At the r2SCAN level, Ga4Ir2Mn [No. 88] shows a largest atomic moment of 4.15 μB, a magnetisation of 0.00 T, a size of the spin polarisation at Fermi level of 0.0 % and a lead of parallel spins over the best other order of -4 meV per magnetic atom. According to HSE06, BiAg5Ba2Te6 [No. 12] has a calculated least direct gap of 1.58 eV.